Task: estimate the LAK on r2SCAN geometries result for a Zn atom (neighbours O at 1.98, 2.05 and 2.16 Å; H at 1.67 Å; nearest metal Zn at 2.85 Å; 1.67 Å from the defect) at interstitial H (charge -1; as H on metal; nearest metals Zn at 1.7 Å, Zn at 1.7 Å, Zn at 2.2 Å, Zn at 2.8 Å and Zn at 3.4 Å) in amorphous Ga-Zn oxide (Ga:Zn = 1:5) (remark: such values missed their lab check; a learned potential made the glass; usually not the lowest form at this charge).
Answer: C_Q (e²qQ/h) of ⁶⁷Zn -23.3 MHz and asymmetry parameter η of the electric field gradient tensor 0.65

Q: What does DFT (r2SCAN) give for a Zn atom (neighbours O at 1.93, 2.00 and 2.11 Å; H at 1.59 Å; nearest metal Zn at 2.68 Å; 1.59 Å from the defect) at interstitial H (charge -1; as H on metal; nearest metals Zn at 1.6 Å, Zn at 1.9 Å, In at 2.2 Å, Zn at 3.0 Å and In at 3.4 Å) in amorphous oxide of In and Zn in the atomic ratio 1:2 (remark: such values missed their lab check; a learned potential made the glass; usually not the lowest form at this charge; the sign means little, as η is near 1)?
A: The C_Q (e²qQ/h) of ⁶⁷Zn is 24.7 MHz and the asymmetry parameter η of the electric field gradient tensor is 0.93.

Q: What does DFT (r2SCAN) give for a Zn atom (bonded to 4 O; 3.49 Å from the defect) at an O vacancy with one H 2.3 Å away (charge +1; as H on metal; the missing O was bonded to 1 In, 1 Ga and 1 Zn; the metals nearest to the vacant site are In at 2.1 Å, Zn at 2.4 Å, Ga at 3.3 Å, In at 3.5 Å and Zn at 3.7 Å) in underdense amorphous InGaZnO₄ of density 5.24 g/cm³ (remark: such values missed their lab check; a learned potential made the glass; includes a lasting rearrangement of the glass)?
A: The C_Q (e²qQ/h) of ⁶⁷Zn is 23.8 MHz and the asymmetry parameter η of the electric field gradient tensor is 0.87.

Q: What does DFT (r2SCAN) give for a Zn atom (bonded to 5 O; 3.93 Å from the defect) at interstitial H (charge -1; as H on metal; nearest metals Zn at 1.6 Å, In at 2.0 Å, Zn at 2.4 Å, Zn at 2.7 Å and Zn at 3.1 Å) in amorphous oxide of In and Zn in the atomic ratio 1:1 (remark: such values missed their lab check; a learned potential made the glass; usually not the lowest form at this charge; includes a lasting rearrangement of the glass)?
A: The C_Q (e²qQ/h) of ⁶⁷Zn is 30.2 MHz and the asymmetry parameter η of the electric field gradient tensor is 0.86.

Q: What does HSE06 on r2SCAN geometries give for a Zn atom (bonded to 4 O; 3.47 Å from the defect) at interstitial H (charge -1; as a hydroxyl; nearest metals Ga at 2.5 Å, Zn at 2.7 Å, Ga at 2.8 Å, Zn at 2.9 Å and In at 2.9 Å) in amorphous mixed oxide of indium, gallium and zinc in the atomic proportions 1:3:6 (remark: such values missed their lab check; a learned potential made the glass; metals trap two of the electrons, and in HSE06 such forms are almost never as stable as charge +1; includes a lasting rearrangement of the glass)?
A: The C_Q (e²qQ/h) of ⁶⁷Zn is 19.2 MHz.

Task: estimate the HSE06 on r2SCAN geometries result for a Zn atom (bonded to 4 O; to 3 O without the defect; 2.30 Å from the defect) at interstitial H (charge -1; as a hydroxyl; nearest metals Zn at 2.3 Å, Ga at 2.5 Å, Ga at 3.1 Å, Zn at 3.4 Å and Ga at 3.4 Å) in amorphous Ga-Zn oxide (Ga:Zn = 2:1) (remark: such values missed their lab check; a learned potential made the glass; metals trap two of the electrons).
Answer: C_Q (e²qQ/h) of ⁶⁷Zn 14.1 MHz

Q: What does DFT (r2SCAN) give for a Zn atom (bonded to 4 O; 3.74 Å from the defect) at interstitial H (charge -1; as a hydroxyl; nearest metals Ga at 2.3 Å, Zn at 2.4 Å, Zn at 2.7 Å, In at 2.8 Å and Ga at 2.8 Å) in amorphous mixed oxide of indium, gallium and zinc in the atomic proportions 1:3:2 (remark: such values missed their lab check; a learned potential made the glass; metals trap two of the electrons, and in HSE06 such forms are almost never as stable as charge +1; includes a lasting rearrangement of the glass; the sign means little, as η is near 1)?
A: The C_Q (e²qQ/h) of ⁶⁷Zn is 19.5 MHz and the asymmetry parameter η of the electric field gradient tensor is 0.90.

Task: estimate the DFT (r2SCAN) result for a Zn atom (bonded to 4 O; 3.18 Å from the defect) at an O vacancy (charge 0; the missing O was bonded to 2 In, 1 Ga and 1 Zn; nearest metals In at 2.3 Å, In at 2.4 Å, Zn at 2.5 Å, Ga at 3.0 Å and Zn at 3.2 Å) in amorphous In-Ga-Zn oxide (In:Ga:Zn = 2:1:3) (remark: such values missed their lab check; a learned potential made the glass).
Answer: C_Q (e²qQ/h) of ⁶⁷Zn -16.7 MHz and asymmetry parameter η of the electric field gradient tensor 0.60

Q: What does LAK on r2SCAN geometries give for a Zn atom (bonded to 4 O; 3.91 Å from the defect) at an O vacancy holding two H (charge +2; as one H on metal and a hydroxyl; the missing O was bonded to 2 Ga and 1 Zn; nearest metals Zn at 1.7 Å, Ga at 1.8 Å, Ga at 3.0 Å, Ga at 3.1 Å and Ga at 3.6 Å) in amorphous oxide of Ga and Zn in the atomic ratio 1:1 (remark: such values missed their lab check; a learned potential made the glass; includes a lasting rearrangement of the glass)?
A: The C_Q (e²qQ/h) of ⁶⁷Zn is -20.2 MHz.

Q: What does DFT (r2SCAN) give for a Zn atom (bonded to 4 O; 3.18 Å from the defect) at interstitial H (charge +1; as a hydroxyl; nearest metals In at 2.5 Å, In at 2.6 Å, In at 2.7 Å, Ga at 2.7 Å and Zn at 3.0 Å) in amorphous In-Ga-Zn oxide (In:Ga:Zn = 5:1:6) (remark: such values missed their lab check; a learned potential made the glass)?
A: The C_Q (e²qQ/h) of ⁶⁷Zn is -18.0 MHz and the asymmetry parameter η of the electric field gradient tensor is 0.35.

Q: What does DFT (r2SCAN) give for a Zn atom (with a share of the trapped electrons; neighbours O at 1.93, 2.00 and 2.05 Å; nearest metal Zn at 2.53 Å; 3.89 Å from the defect) at interstitial H (charge -1; as a hydroxyl; nearest metals Ga at 2.5 Å, In at 2.7 Å, In at 3.0 Å, Ga at 3.1 Å and Zn at 3.1 Å) in amorphous mixed oxide of indium, gallium and zinc in the atomic proportions 1:2:1 (remark: such values missed their lab check; a learned potential made the glass; it may ionize in a larger cell; metals trap two of the electrons, and in HSE06 such forms are almost never as stable as charge +1)?
A: The C_Q (e²qQ/h) of ⁶⁷Zn is -13.5 MHz and the asymmetry parameter η of the electric field gradient tensor is 0.86.

Q: What does LAK on r2SCAN geometries give for a Zn atom (bonded to 4 O; 3.74 Å from the defect) at an O vacancy holding one H (charge +1; as H on metal; the missing O was bonded to 3 In and 1 Zn; nearest metals In at 2.1 Å, Zn at 2.4 Å, In at 2.6 Å, In at 2.7 Å and In at 3.0 Å) in amorphous oxide of In and Zn in the atomic ratio 2:1 (remark: such values missed their lab check; a learned potential made the glass; includes a lasting rearrangement of the glass)?
A: The C_Q (e²qQ/h) of ⁶⁷Zn is 24.4 MHz.